Crystal  Symmetry  System  Theory  Result  measured
LiO3  Cmcm  -  DFT-r2SCAN  calculated least direct gap 1.45 eV  -
Te3Cl2  P21/c  -  DFT-HSE06  calculated least direct gap 1.40 eV  optical gap 1.3 eV (powder, diffuse reflectance)
strontium tetraborate (SrB₄O₇)  Pmn2₁  -  DFT-HSE06  calculated least direct gap 9.59 eV  -
germane (GeH₄)  I4/mmm  -  r2SCAN+rVV10  calculated least direct gap 2.58 eV  -
Cu₂SrGeS₄  I4̄2m  -  DFT-HSE06  calculated least direct gap 1.99 eV  -
NbBiBa₂N₂  C2/m  non-spin-polarized  r2SCAN+rVV10  calculated least direct gap 1.15 eV  -
N₂S₃O₂  C2/c  -  r2SCAN+D4  calculated least direct gap 1.73 eV  -
KCu4Cl5  P21  no spin  DFT-r2SCAN  calculated least direct gap 1.33 eV  -
zinc chloride (ZnCl₂)  Pnnm  -  DFT-HSE06  calculated least direct gap 4.77 eV  -
Ba3VO3(BO3)  P21  -  r2SCAN+U  calculated least direct gap 1.34 eV  -
Rb2NiMnCl6  P4/mmm  -  r2SCAN+U  calculated least direct gap 2.85 eV  -
lutetium hydroxide (Lu(OH)₃)  P1  -  DFT-HSE06  calculated least direct gap 6.40 eV  -
HfZnLu₂O₆  P2₁  -  r2SCANh  calculated least direct gap 5.03 eV; calculated band gap with spin-orbit coupling 5.00 eV; density 9.33 g/cm³; energy above competing phases 42 meV/atom  -
TaZn₂N₃  Cmc2₁  -  DFT-HSE06  calculated least direct gap 3.57 eV  -
TcNbO₄Cl₄  Amm2  -  r2SCAN+rVV10  calculated least direct gap 1.55 eV  -
Ba₂SbI  Fd3̄m  -  DFT-HSE06  calculated least direct gap 1.50 eV  -